Simulation summary

1. IrAl (space group Pm-3m), isolated 1.95 nm thick (100) slab, 13-layer slab, Al-terminated on both sides: RPBE on rescaled r2SCAN geometries (remark: the relaxation wasn't fully converged) density of states at the Fermi level 0.341 states/(eV atom)
2. Ru (space group P63/mmc), free-standing 0.64 nm thick (0001) film, 3 atomic layers: PBEsol on rescaled r2SCAN geometries density of states at the Fermi level 0.928 states/(eV atom)
3. Pt (space group Fm-3m), free-standing 1.11 nm thick (110) film, 8 atomic layers: r2SCAN on rescaled PBEsol geometries density of states at the Fermi level 2.08 states/(eV atom)
4. titanium nitride (TiN) (space group Fm-3m), unsupported nanowire of diameter 0.63 nm with its axis along [111], made, 24-atom Ti₁₂N₁₂ repeat unit: PBEsol on rescaled r2SCAN geometries density of states at the Fermi level 0.647 states/(eV atom)
5. trimolybdenum silicide (Mo₃Si) (space group Pm-3n), unsupported nanowire of diameter 0.55 nm with its axis along [100], made, 8-atom Mo₆Si₂ repeat unit: PBEsol on rescaled r2SCAN geometries density of states at the Fermi level 0.745 states/(eV atom)
6. tantalum disilicide (TaSi₂) (space group P6₂22), randomly distributed Ta_Si substitutional defects, 3.2 defects per 100 lattice sites, i.e. 5% of the Si sublattice: r2SCAN on PBEsol geometries density of states at the Fermi level 0.36 states/(eV atom)
7. pentatitanium trisilicide (Ti₅Si₃) (space group P6₃/mcm), randomly distributed Ti_Si substitutional defects, 6.2 defects per 100 lattice sites, i.e. 17% of the Si sublattice: LDA on PBEsol geometries density of states at the Fermi level 0.84 states/(eV atom)
8. nickel monosilicide (NiSi) (space group Pnma), carbon atoms inserted at random interstitial positions, 3.1 for every 100 sites of the host lattice, starting from the site picked by a density functional theory search: r2SCAN on PBEsol geometries (remark: the interstitials may not be on their most stable site) density of states at the Fermi level 0.28 states/(eV atom)
9. molybdenum disilicide (MoSi₂) (space group I4/mmm), randomly distributed P_Si substitutional defects, 5.8 defects per 100 lattice sites, i.e. 9% of the Si sublattice: r2SCAN on PBEsol geometries density of states at the Fermi level 0.15 states/(eV atom)
10. ruthenium aluminide (RuAl) (space group Pm-3m), unsupported nanowire of diameter 1.52 nm with its axis along [110], made, 58-atom Al₂₉Ru₂₉ repeat unit: PBEsol on rescaled r2SCAN geometries (remark: functionals differ widely on its moments) density of states at the Fermi level 0.859 states/(eV atom)
11. gold (Au) (space group Fm-3m), isolated 4.05 nm thick (111) slab, 17 monolayers: r²SCAN density of states at the Fermi level 0.276 states/(eV atom)
12. copper (Cu) (space group Fm-3m), unsupported nanowire of diameter 0.61 nm with its axis along [100], made, 9-atom repeat unit: RPBE on rescaled r2SCAN geometries density of states at the Fermi level 0.641 states/(eV atom)
13. copper dialuminide (CuAl₂) (space group I4/mcm), unsupported nanowire of diameter 1.35 nm with its axis along [110], made, 84-atom Al₅₆Cu₂₈ repeat unit: RPBE on rescaled r2SCAN geometries density of states at the Fermi level 0.430 states/(eV atom)
14. tantalum arsenide (TaAs) (space group I4₁md), unsupported nanowire of diameter 1.24 nm with its axis along [100], made, 24-atom Ta₁₂As₁₂ repeat unit: RPBE on rescaled r2SCAN geometries (remark: partly reconstructed from the ideal cut; its moments gain little, and may vanish with more k-points) density of states at the Fermi level 0.531 states/(eV atom)
15. zirconium nitride (ZrN) (space group Fm-3m), randomly distributed H_N substitutional defects, 12.0 defects per 100 lattice sites, i.e. 24% of the N sublattice: LDA on PBEsol geometries density of states at the Fermi level 0.35 states/(eV atom)
16. tantalum (Ta) (space group Im-3m), hydrogen atoms inserted at random interstitial positions, c = 6.0/100 per lattice site: GGA-PBEsol density of states at the Fermi level 1.1 states/(eV atom)
17. molybdenum (Mo) (space group Im-3m), isolated 1.12 nm thick (110) slab, thickness: 5 atomic layers, adsorbate: Cl (ordered, top side only), coverage: 7.1 atoms/nm²: r²SCAN N(E_F) per atom of the conductor 0.598 states/(eV atom)
18. tantalum nitride (TaN) (space group P-6m2), unsupported nanowire of diameter 1.14 nm with its axis along [2-1-10], made, 28-atom Ta₁₄N₁₄ repeat unit: RPBE on rescaled r2SCAN geometries density of states at the Fermi level 0.309 states/(eV atom)
19. titanium disilicide (TiSi₂) (space group Fddd), randomly distributed Ti_Si substitutional defects, 2.9 defects per 100 lattice sites, i.e. 4% of the Si sublattice: GGA-PBEsol density of states at the Fermi level 0.46 states/(eV atom)
20. Al₃Li (space group Pm-3m), atomic site-swapping disorder, long-range order parameter S = 0.00, with 1 fully ordered and 0 fully disordered: r2SCAN on PBEsol geometries density of states at the Fermi level 0.34 states/(eV atom), energy per atom relative to the perfect crystal 0.043 eV/atom
21. amorphous Ru₂Si (a-Ru₂Si), melt-quench model: r2SCAN on PBEsol geometries (remark: a learned potential made the glass) density of states at the Fermi level 0.72 states/(eV atom), energy above the Pnma crystal 0.165 eV/atom
22. cobalt aluminide (CoAl) (space group Pm-3m), isolated 3.02 nm thick (111) slab, 37-layer slab, Al-terminated on both sides: RPBE on rescaled PBEsol geometries density of states at the Fermi level 0.405 states/(eV atom)
23. PtAl (space group P2₁3), unsupported nanowire of diameter 1.18 nm with its axis along [111], made, 64-atom Al₃₂Pt₃₂ repeat unit: PBEsol + non-self-consistent spin-orbit coupling on rescaled r2SCAN geometries density of states at the Fermi level 0.426 states/(eV atom)
24. Ni₂Al₃ (space group P-3m1), atomic site-swapping disorder, long-range order parameter S = 0.75, with 1 fully ordered and 0 fully disordered: r2SCAN on PBEsol geometries density of states at the Fermi level 0.32 states/(eV atom), energy per atom relative to the perfect crystal 0.163 eV/atom
25. W (space group Im-3m), randomly placed interstitial O atoms, 3.0 per 100 lattice sites: GGA-PBEsol density of states at the Fermi level 0.47 states/(eV atom)
26. Al₅Mo (space group R-3c), randomly distributed Al_Mo substitutional defects, 6.2 defects per 100 lattice sites, i.e. 38% of the Mo sublattice: GGA-PBEsol density of states at the Fermi level 0.39 states/(eV atom)
27. niobium phosphide (NbP) (space group I4₁md), unsupported nanowire of diameter 0.42 nm with its axis along [110], made, 4-atom Nb₂P₂ repeat unit: r²SCAN (remark: the relaxation wasn't fully converged; magnetic here, unlike the bulk, perhaps spuriously) density of states at the Fermi level 0.242 states/(eV atom)
28. AuAl (space group P2₁/m), atomic site-swapping disorder, long-range order parameter S = 0.00, with 1 fully ordered and 0 fully disordered: r2SCAN on PBEsol geometries (remark: the perfect host distorts too; the lattice partly rebuilt itself on relaxing; a cell changed shape, which a film might not allow; not fully relaxed) density of states at the Fermi level 0.27 states/(eV atom), energy per atom relative to the perfect crystal 0.148 eV/atom
29. rhodium aluminide (RhAl) (space group Pm-3m), unsupported nanowire of diameter 0.96 nm with its axis along [111], made, 28-atom Al₁₄Rh₁₄ repeat unit: PBEsol on rescaled r2SCAN geometries density of states at the Fermi level 0.839 states/(eV atom)
30. Co (space group Fm-3m), free-standing 0.56 nm diameter [111] nanowire, 14 atoms per repeat: GGA-PBEsol (remark: a lower magnetic state may have been missed) density of states at the Fermi level 1.35 states/(eV atom)
31. NiAl (space group Pm-3m), free-standing 1.21 nm thick (110) film, 6 atomic layers: PBEsol on rescaled r2SCAN geometries density of states at the Fermi level 0.442 states/(eV atom)
32. ruthenium monosilicide (RuSi) (space group Pm-3m), atomic site-swapping disorder, long-range order parameter S = 0.51, with 1 fully ordered and 0 fully disordered: LDA on PBEsol geometries (remark: the lattice partly rebuilt itself on relaxing; a cell changed shape, which a film might not allow) density of states at the Fermi level 0.45 states/(eV atom), energy per atom relative to the perfect crystal 0.327 eV/atom